{"formula": "GaPt7Ca2Si3", "sg": "No. 119", "xc": "r2SCAN", "Ca 3d projected DOS at the Fermi level (states/eV per Ca atom)": 0.15, "Pt 5d projected DOS at the Fermi level (states/eV per Pt atom)": 0.15, "Ga 4s projected DOS at the Fermi level (states/eV per Ga atom)": 0.021, "Ga 4p projected DOS at the Fermi level (states/eV per Ga atom)": 0.14, "Si 3p projected DOS at the Fermi level (states/eV per Si atom)": 0.33}
{"formula": "Zr2NbSi2", "sg": "P4/mbm", "xc": "r2SCAN", "elastic tensor component C11 [GPa]": 319, "elastic tensor component C12 [GPa]": 85.7, "elastic tensor component C13 [GPa]": 97.0, "elastic tensor component C33 [GPa]": 240, "elastic tensor component C44 [GPa]": 127, "elastic tensor component C66 [GPa]": 108}
{"formula": "Tl2RbCs3F6", "sg": "No. 12", "xc": "r2SCAN", "distance to the convex hull [meV per atom]": 32, "energy of cohesion [eV per atom]": 3.53, "mass per unit volume [g/cm³]": 5.72, "formation energy E_f calculated with spin–orbit coupling (SOC) [eV per atom]": -2.475}
{"formula": "MoRu2Ge", "sg": "No. 123", "xc": "r2SCAN", "resistivity × MFP, worst axis [×10⁻¹⁶ Ω m²]": 13.9}